Computed values

Crystal	Symmetry	Functional	Field gradient Vzz (Fe) [×10²¹ V/m²]	Field gradient's asymmetry (Fe)
Y6FeBr10	P-1	r2SCAN+rVV10	-10.4	0.12